DFT results

Task: estimate the r²SCAN result for an H atom (neighbours Zn at 1.68 Å (which has 3 O), Ga at 1.73 Å (3 O); nearest O at 2.58 and 2.83 Å) at an O vacancy holding one H (charge 0; as H on metal; the missing O was bonded to 2 Ga and 1 Zn; nearest metals Ga at 1.6 Å, Ga at 1.9 Å, Zn at 2.2 Å, Ga at 3.2 Å and Ga at 3.3 Å) in amorphous mixed oxide of indium, gallium and zinc in the atomic proportions 1:3:2 (remark: a learned potential made the glass; this form is never the stable one in HSE06).
Answer: l = 0 component of the spin population in the atom's PAW augmentation sphere 0.059 electrons

Q: What does r²SCAN give for an In atom (bonded to 6 O; to 5 O without the defect; 2.61 Å from the defect) at interstitial H (charge -1; as a hydroxyl; nearest metals Zn at 2.3 Å, In at 2.5 Å, In at 2.6 Å, In at 3.0 Å and Ga at 3.5 Å) in low-density a-InGaZnO₄ (ρ = 5.53 g/cm³) (remark: such values missed their lab check, which had only other elements; a learned potential made the glass; metals trap two of the electrons, and in HSE06 such forms are almost never as stable as charge +1; includes a lasting rearrangement of the glass)?
A: The ¹¹⁵In quadrupolar coupling constant C_Q is 208 MHz and the quadrupolar asymmetry is 0.20.

Q: What does rev-vdW-DF2 give for Ti(N(CH3)2)3Cp adsorbed on Al-terminated γ-TiAl(110) (remark: this method missed its lab check on binding energies)?
A: The adsorption Gibbs free energy ΔG_ads(T, p) at T = 200 °C and p = 10 Pa, harmonic approximation is 0.60 eV, the adsorption Gibbs free energy ΔG_ads(T, p) at T = 300 °C and p = 10 Pa, harmonic approximation is 0.92 eV and the adsorption Gibbs free energy ΔG_ads(T, p) at T = 400 °C and p = 10 Pa, harmonic approximation is 1.25 eV.

Q: What does a collision-limit estimate on ωB97M-V//PBE0-D3(BJ) give for the gas-phase reaction ReCp(CO)2(thf) → ReCp(CO)(thf) + CO (thf: tetrahydrofuran) (remark: not checked against measurements)?
A: The common logarithm of an upper bound on the high-pressure-limit rate constant in s⁻¹ at 200 °C is -8.5, the common logarithm of an upper bound on the high-pressure-limit rate constant in s⁻¹ at 300 °C is -3.8 and the common logarithm of an upper bound on the high-pressure-limit rate constant in s⁻¹ at 400 °C is -0.6.

Task: estimate the r2SCAN+rVV10 + harmonic transition-state theory on rescaled rev-vdW-DF2 geometries and vibrations result for inward diffusion of N at the Ru(0001) surface (1.7 N atoms/nm², from its most stable site up to 2.15 Å deep to that 2.15 to 4.3 Å deep).
Answer: log₁₀(k/s⁻¹) at 200 °C -14.6, log₁₀(k/s⁻¹) at 300 °C -9.8 and log₁₀(k/s⁻¹) at 400 °C -6.4

Task: estimate the GGA-PBEsol result for the band of the Si-O stretch of OH bonded to Si (mixed with the motion of the slab's own bonds; bend of OH bonded to Si; the higher in wavenumber of 2 such; 3 modes per cell) at the reacting site after the step O-H* + O-MoCl4* → (O)2MoCl3* + HCl (earlier: MoCl5 binds at O-H and loses Cl as HCl) on amorphous SiO₂ with a surface OH density of 4.1 nm⁻² (1.5 nm² cell) (remark: one small patch, and a learned potential made the glass; the product may have lower forms).
Answer: mean bond distance of the stretching bonds 1.618 Å

Q: What does TASK on r2SCAN geometries give for ZnO (hexagonal, P63mc) with 6.25% Be occupancy on the Zn site (2.6×10²¹ cm⁻³) (periodic array of neutral dopants, at the undoped r2SCAN lattice, no spin-orbit coupling) (remark: not checked against measurements)?
A: The M_rms·V_cell for dopant scattering of electrons (q = 0.60 Å⁻¹, states 1.05 eV from Ec) is 39 eV Å³.

Q: What does r2SCAN molecular dynamics give for a recoiling Al atom in Al2O3 (corundum structure, bonded to 6 O, 190-atom cell at 0 K, kicked along [1 -0.1 -0.9 0.02], 42° from pointing at a bonded neighbour, on a line that passes 0.5 Å from the Al atom 2.8 Å ahead, one trajectory after a recoil of 88.7 eV)?
A: The displacement of the primary knock-on atom from its lattice site at 406.73 fs is 0.15 Å.

Q: What does transition-state theory on ωB97M-V//r2SCAN+rVV10 give for the reaction BH2* → BH* + H* (decomposition of an adsorbed fragment; the group's H moves to a surface C atom that is two bonds from its site) at two neighbouring atoms of a step's edge (C-BH2 and bare C) on otherwise H-passivated 4H-SiC(0001) surface with bilayer-high steps (2.62 nm² cell) (remark: r2SCAN+rVV10 missed its lab check on barriers)?
A: The log10 of the rate constant in s⁻¹ at 1100 °C is 8.8, the log10 of the rate constant in s⁻¹ at 1350 °C is 9.5 and the log10 of the rate constant in s⁻¹ at 1600 °C is 9.9.

Task: estimate the r2SCAN + harmonic transition-state theory result for an N vacancy near the interface of Si2N2O on Si(001) (1.4 Å into the amorphous Si2N2O from interface 1, total charge +2, reaction: H in the N vacancy → the vacancy + H on a nearby anion) (remark: one path at one site in one model; the products have a lower arrangement; only H's modes are counted; no tunnelling; not checked against measurements).
Answer: kr,H/kr,D at 125 °C 4.6 and kr,H/kr,D at 400 °C 2.5

Q: What does RPBE//rev-vdW-DF2 give for the decomposition of surface-bound CH₂CHCH(CH₂)O to surface-bound CH₂CHCHCH₂ and oxygen adatom on Ir(111) (remark: not checked against measurements)?
A: The reaction energy with each species adsorbed separately is -0.38 eV.

Task: estimate the rev-vdW-DF2 result for the reaction Ti(C6H6)2* → Ti(cyclo[CCHCHCHCHCH])(C6H6)* + H* on Si-terminated C54-TiSi2(111) precovered with 15.4 Si per nm² (1.82 nm² cell) (remark: the barrier may be too high, as the path starts above the reactants' lowest state; the layer is metastable; the barrier may be too low, as DFT didn't follow the whole path).
Answer: stretched C-H bond length in the TS geometry (bond breaking) 1.50 Å, ν‡ (magnitude of the imaginary frequency, fixed slab) 683 cm^-1, net atomic Bader charges summed over the adsorbate in the transition state -0.15 e and ZPE correction to the forward barrier -0.15 eV

Task: estimate the r2SCAN on r2SCAN+rVV10 geometries result for an O atom (in CH3O; bonded to C, and to 3 Ta of the surface) of reacted MeOH (split into CH3O (on Ta) and H (on Ta)) on bare Ta(110) (coverage 0.81 per nm²) (remark: other products may be lower).
Answer: O Bader charge (ground state) -1.28 e, Bader charge on core-ionised O, counting the hole's positive charge -0.81 e and screening electrons gained by the adsorbate with the core hole (Bader count, which overstates charge transfer) 0.41

Q: What does B2GP-PLYP-D3(BJ)//ωB97X-D3(BJ) give for the gas-phase dissociative ionization e⁻ + SiHFI2 → SiHI2 + F⁺ + 2 e⁻ (remark: not checked against measurements)?
A: The thermodynamic threshold energy at 0 K is 23.60 eV.

Task: estimate the LAK on r2SCAN geometries result for a Ga atom (bonded to 4 O; 2.88 Å from the defect) at an O vacancy holding one H (charge -1; as H on metal; the missing O was bonded to 1 In and 3 Ga; nearest metals In at 2.0 Å, Ga at 2.1 Å, Ga at 2.2 Å, Ga at 2.4 Å and Ga at 3.2 Å) in amorphous In-Ga oxide (In:Ga = 1:2) (remark: such values missed their lab check; a learned potential made the glass; metals trap two of the electrons, and in HSE06 such forms are almost never as stable as charge +1).
Answer: C_Q (e²qQ/h) of ⁷¹Ga 15.0 MHz

Q: What does r2SCAN with HSE06 band edges give for a Co dopant on a B site in cubic boron monoarsenide (remark: such peaks were too low in GaN; this method missed its lab check on levels)?
A: The peak photon energy emitted if electron capture by the 0 charge state is radiative is 0.87 eV.

Task: estimate the CCSD(T)//ωB97X-D3(BJ) result for the gas-phase DEA reaction GeHBr + e⁻ → GeBr + H⁻ (remark: not checked against measurements).
Answer: thermodynamic threshold energy at 0 K 2.05 eV

Task: estimate the harmonic transition-state theory on optB88-vdW//rev-vdW-DF2 result for the elementary step RhCl(PF₃)₂* → Rh(PF₃)₂* + Cl* on NH-covered Rh(111) with 3.8 preadsorbed NH per nm² (1.57 nm² cell) (remark: the same calculation in rev-vdW-DF2 missed its lab check on clean surfaces' barriers; may be too fast, as any rise to the separated fragments isn't counted).
Answer: log10 of the reactive uptake coefficient at 300 °C, excluding site blocking by the layer 0.0

Task: estimate the PBE0-D3(BJ)/SMD//B3LYP-D4 result for Si(OSiH₃)₃–OSiH₃ + H₃O⁺(aq) (Si–O acid hydrolysis, SiO₂ cluster model) (3 further explicit waters, etchant at 1 mol/L, associative path) (remark: this method missed its lab check; the vibrations don't confirm a saddle; probably too high, as the hydronium must stay beside the bond).
Answer: Gibbs free energy of the first transition state (Si-O bond formation) relative to the separated reactants at 25 °C 100.8 kJ/mol

Task: estimate the one-shot HSE06 on r2SCAN+rVV10 orbitals and geometries result for a Pca2_1 Hf₀.₅Zr₀.₅O₂ (101) slab in vacuum (8 cation layers) (polar axis c, Hf and Zr in alternate planes, with 5 H2O taken up on each face per 37 Å² cell) (remark: not checked against measurements).
Answer: energy of the parent bulk crystal relative to the bulk monoclinic (P21/c) phase 66.1 meV per cation

Q: What does HSE06-D3(BJ) on r2SCAN+rVV10 geometries give for one C atom on free-standing monolayer h-BN with a divacancy (where it lands)?
A: The calculated gap between the highest occupied and lowest unoccupied states at Γ for a sheet supercell of 70 atoms is 3.34 eV.

Q: What does r2SCAN-D4/SMD//B3LYP-D4 give for the aqueous cleavage of the Si-C bond of Si(OH)3-CH2NH2 (a cluster model of a low-k film, as made or after a plasma) by OH⁻ (3 further explicit waters, etchant at 1 mol/L, associative path) (remark: this method missed its lab check)?
A: The largest free energy barrier at 25 °C measured from the reactants or any preceding minimum is 104.3 kJ/mol and the log10(k_Eyring/s⁻¹) per bond at 25 °C with 1 mol/L etchant is -5.5.

Q: What does transition-state theory on r2SCAN+rVV10 give for the reaction Si-O + H2 → Si-H + H-O of one molecule with one Si-O bond in organosilicate glass (SiCOH) with two methyl groups to three Si (modelled as Si27C18O45H54) (at one 1.64 Å bond picked for a low transition state, with the attacked Si bonded to 3 O and 1 C, and the leaving O to 2 Si at an angle of 127° to the bond) (remark: not checked against measurements; the glass is a bond-switching model; no tunnelling or back reaction)?
A: The base-10 logarithm of the ZPE-inclusive rate prefactor in s⁻¹ at 25 °C is 11.1, the decadic logarithm of the rate coefficient in s⁻¹ for a molecule in the site neighbouring the bond at 400 °C is -6.8, the log10(r/s⁻¹) for the per-bond rate r at 400 °C and an equilibrium gas pressure of 1 bar is -11.9, the base-10 logarithm of the ZPE-inclusive rate prefactor in s⁻¹ at 400 °C is 11.0, the decadic logarithm of the rate coefficient in s⁻¹ for a molecule in the site neighbouring the bond at 900 °C is 0.6 and the log10(r/s⁻¹) for the per-bond rate r at 900 °C and an equilibrium gas pressure of 1 bar is -4.0.

Task: estimate the harmonic transition-state theory on rev-vdW-DF2 result for Al(CH₂CHCH₂)(C₂H₅)₂* → Al(C₂H₅)₂* + CH₂CHCH₂* on Al/Rh-terminated RhAl(110) (remark: this method missed its lab check on barriers).
Answer: log10(k1/s⁻¹), forward step, T = 200 °C 10.9, log10(k1/s⁻¹), forward step, T = 300 °C 11.3, log10(k1/s⁻¹), forward step, T = 400 °C 11.6, log10 of the reverse rate constant in s⁻¹ at 300 °C, per site at unit coverages 7.3 and log10 of the fraction of gas-phase collisions with the surface that lead to reaction at 300 °C 0.0